Calculations on YHfF7 in P21 with r²SCAN yield a frequency of the strongest IR mode of 477 cm⁻¹, an integrated IR intensity (strongest peak) of 618 km/mol, a sum of infrared (IR) band intensities of 3187 km/mol and a highest polar longitudinal optical phonon frequency of 648 cm⁻¹.

With r²SCAN, we obtain for ZrMoO5 in C2/c, No. 15 a frequency of the strongest IR mode of 410 cm⁻¹, an integrated IR intensity (strongest peak) of 2639 km/mol, a sum of infrared (IR) band intensities of 9904 km/mol and a highest polar longitudinal optical phonon frequency of 974 cm⁻¹.

Calculations on Sr3YCr2O8 in P1, No. 1 with r2SCAN+U and HSE06 yield a frequency of the strongest IR mode of 606 cm⁻¹, an integrated IR intensity (strongest peak) of 2130 km/mol, a sum of infrared (IR) band intensities of 15259 km/mol and a highest polar longitudinal optical phonon frequency of 797 cm⁻¹.

Calculations on RbVOF3 in Pbam with r2SCAN+U and HSE06 yield a frequency of the strongest IR mode of 496 cm⁻¹, an integrated IR intensity (strongest peak) of 440 km/mol, a sum of infrared (IR) band intensities of 1936 km/mol and a highest polar longitudinal optical phonon frequency of 1058 cm⁻¹.

Calculations on NiV2Te2O10 in P-1, No. 2 with r2SCAN+U and HSE06 yield a frequency of the strongest IR mode of 288 cm⁻¹, an integrated IR intensity (strongest peak) of 2573 km/mol, a sum of infrared (IR) band intensities of 18438 km/mol and a highest polar longitudinal optical phonon frequency of 942 cm⁻¹.

With r²SCAN, we obtain for MgZnW2N4 in P-3m1, No. 164 a frequency of the strongest IR mode of 563 cm⁻¹, an integrated IR intensity (strongest peak) of 1636 km/mol, a sum of infrared (IR) band intensities of 4992 km/mol and a highest polar longitudinal optical phonon frequency of 803 cm⁻¹.

Calculations on KCoP3O9 in P-6c2 with r2SCAN+U and HSE06 yield a frequency of the strongest IR mode of 1242 cm⁻¹, an integrated IR intensity (strongest peak) of 2313 km/mol, a sum of infrared (IR) band intensities of 9381 km/mol and a highest polar longitudinal optical phonon frequency of 1343 cm⁻¹.

With r²SCAN, we obtain for K2VO2(PO4) in P2_1/c, No. 14 a frequency of the strongest IR mode of 992 cm⁻¹, an integrated IR intensity (strongest peak) of 1166 km/mol, a sum of infrared (IR) band intensities of 4812 km/mol and a highest polar longitudinal optical phonon frequency of 1211 cm⁻¹.

With r2SCAN+rVV10 and r2SCAN, we obtain for AsPS3 in Ima2, No. 46 a frequency of the strongest IR mode of 474 cm⁻¹, an integrated IR intensity (strongest peak) of 382 km/mol, a sum of infrared (IR) band intensities of 1056 km/mol and a highest polar longitudinal optical phonon frequency of 688 cm⁻¹.

Calculations on La3CoWO6S3 in P6_3/m, No. 176 with r²SCAN yield a frequency of the strongest IR mode of 332 cm⁻¹, an integrated IR intensity (strongest peak) of 2465 km/mol, a sum of infrared (IR) band intensities of 12268 km/mol and a highest polar longitudinal optical phonon frequency of 635 cm⁻¹.

With r²SCAN, we obtain for LaInPO in R-3m, No. 166 a frequency of the strongest IR mode of 256 cm⁻¹, an integrated IR intensity (strongest peak) of 1649 km/mol, a sum of infrared (IR) band intensities of 3894 km/mol and a highest polar longitudinal optical phonon frequency of 521 cm⁻¹.

With r²SCAN, we obtain for BiB3O6 in Pca21 a frequency of the strongest IR mode of 1247 cm⁻¹, an integrated IR intensity (strongest peak) of 880 km/mol, a sum of infrared (IR) band intensities of 11241 km/mol and a highest polar longitudinal optical phonon frequency of 1331 cm⁻¹.

With r²SCAN, we obtain for CsOsO3N in Pnma a frequency of the strongest IR mode of 890 cm⁻¹, an integrated IR intensity (strongest peak) of 440 km/mol, a sum of infrared (IR) band intensities of 1338 km/mol and a highest polar longitudinal optical phonon frequency of 1091 cm⁻¹.

With r2SCAN and HSE06, we obtain for Rb2Cu(H2P2O7)2·2H2O in P-1, No. 2 a frequency of the strongest IR mode of 2616 cm⁻¹, an integrated IR intensity (strongest peak) of 8669 km/mol, a sum of infrared (IR) band intensities of 33701 km/mol and a highest polar longitudinal optical phonon frequency of 3620 cm⁻¹.

Calculations on fresnoite (Ba2TiSi2O8) with r²SCAN yield a frequency of the strongest IR mode of 907 cm⁻¹, an integrated IR intensity (strongest peak) of 2516 km/mol, a sum of infrared (IR) band intensities of 10058 km/mol and a highest polar longitudinal optical phonon frequency of 1093 cm⁻¹.

With r2SCAN+U and HSE06, we obtain for MnFe3Te4 in Cm, No. 8 a frequency of the strongest IR mode of 183 cm⁻¹, an integrated IR intensity (strongest peak) of 183 km/mol, a sum of infrared (IR) band intensities of 806 km/mol and a highest polar longitudinal optical phonon frequency of 222 cm⁻¹.

Calculations on cation-ordered rock-salt Li3NbO4 with r²SCAN yield a frequency of the strongest IR mode of 258 cm⁻¹, an integrated IR intensity (strongest peak) of 2037 km/mol, a sum of infrared (IR) band intensities of 6347 km/mol and a highest polar longitudinal optical phonon frequency of 830 cm⁻¹.

With r²SCAN, we obtain for Li4Ga3Si3O12Cl in P-43n, No. 218 a frequency of the strongest IR mode of 909 cm⁻¹, an integrated IR intensity (strongest peak) of 4410 km/mol, a sum of infrared (IR) band intensities of 12820 km/mol and a highest polar longitudinal optical phonon frequency of 1012 cm⁻¹.

Calculations on ZrRhAs in F-43m, No. 216 with r²SCAN yield a frequency of the strongest IR mode of 222 cm⁻¹, an integrated IR intensity (strongest peak) of 865 km/mol, a sum of infrared (IR) band intensities of 953 km/mol and a highest polar longitudinal optical phonon frequency of 259 cm⁻¹.

With r2SCAN+rVV10 and r2SCAN, we obtain for AgMg2InSe4 in Cm, No. 8 a frequency of the strongest IR mode of 273 cm⁻¹, an integrated IR intensity (strongest peak) of 384 km/mol, a sum of infrared (IR) band intensities of 1731 km/mol and a highest polar longitudinal optical phonon frequency of 330 cm⁻¹.

With r²SCAN, we obtain for CuPS3 in P42/mnm a frequency of the strongest IR mode of 472 cm⁻¹, an integrated IR intensity (strongest peak) of 932 km/mol, a sum of infrared (IR) band intensities of 1890 km/mol and a highest polar longitudinal optical phonon frequency of 591 cm⁻¹.

Calculations on CaSeO4 in Cmce, No. 64 with r²SCAN yield a frequency of the strongest IR mode of 856 cm⁻¹, an integrated IR intensity (strongest peak) of 591 km/mol, a sum of infrared (IR) band intensities of 2796 km/mol and a highest polar longitudinal optical phonon frequency of 956 cm⁻¹.

Calculations on Cs6Cr2O7 in P21/c with r2SCAN+U and HSE06 yield a frequency of the strongest IR mode of 662 cm⁻¹, an integrated IR intensity (strongest peak) of 1953 km/mol, a sum of infrared (IR) band intensities of 8485 km/mol and a highest polar longitudinal optical phonon frequency of 795 cm⁻¹.

Calculations on Sb8Se3S9 in P-1, No. 2 with r2SCAN+rVV10 and r2SCAN yield a frequency of the strongest IR mode of 95 cm⁻¹, an integrated IR intensity (strongest peak) of 2614 km/mol, a sum of infrared (IR) band intensities of 14941 km/mol and a highest polar longitudinal optical phonon frequency of 336 cm⁻¹.

With r2SCAN and HSE06, we obtain for KFeS2 in C2/c a frequency of the strongest IR mode of 310 cm⁻¹, an integrated IR intensity (strongest peak) of 348 km/mol, a sum of infrared (IR) band intensities of 724 km/mol and a highest polar longitudinal optical phonon frequency of 401 cm⁻¹.

With r2SCAN+rVV10 and r2SCAN, we obtain for Mg4ZnSe5 in R3m a frequency of the strongest IR mode of 282 cm⁻¹, an integrated IR intensity (strongest peak) of 758 km/mol, a sum of infrared (IR) band intensities of 2617 km/mol and a highest polar longitudinal optical phonon frequency of 348 cm⁻¹.

Calculations on VOF2 in P1 with r2SCAN+U and HSE06 yield a frequency of the strongest IR mode of 816 cm⁻¹, an integrated IR intensity (strongest peak) of 404 km/mol, a sum of infrared (IR) band intensities of 2943 km/mol and a highest polar longitudinal optical phonon frequency of 1010 cm⁻¹.

Calculations on In2Te2S in I4_1md, No. 109 with r2SCAN+rVV10 and r2SCAN yield a frequency of the strongest IR mode of 336 cm⁻¹, an integrated IR intensity (strongest peak) of 424 km/mol, a sum of infrared (IR) band intensities of 922 km/mol and a highest polar longitudinal optical phonon frequency of 350 cm⁻¹.

With r²SCAN, we obtain for BeSiAsP in I212121 a frequency of the strongest IR mode of 546 cm⁻¹, an integrated IR intensity (strongest peak) of 267 km/mol, a sum of infrared (IR) band intensities of 1101 km/mol and a highest polar longitudinal optical phonon frequency of 580 cm⁻¹.

With r2SCAN+rVV10 and r2SCAN, we obtain for C18H6Mg3O12 in R-3, No. 148 a frequency of the strongest IR mode of 1379 cm⁻¹, an integrated IR intensity (strongest peak) of 5685 km/mol, a sum of infrared (IR) band intensities of 18675 km/mol and a highest polar longitudinal optical phonon frequency of 3166 cm⁻¹.

With r2SCAN+U and HSE06, we obtain for Mn3Fe(PO4)4 in Pm a frequency of the strongest IR mode of 1020 cm⁻¹, an integrated IR intensity (strongest peak) of 2952 km/mol, a sum of infrared (IR) band intensities of 24239 km/mol and a highest polar longitudinal optical phonon frequency of 1221 cm⁻¹.

With r²SCAN, we obtain for BaZr2F10 in C2/c a frequency of the strongest IR mode of 530 cm⁻¹, an integrated IR intensity (strongest peak) of 660 km/mol, a sum of infrared (IR) band intensities of 4388 km/mol and a highest polar longitudinal optical phonon frequency of 638 cm⁻¹.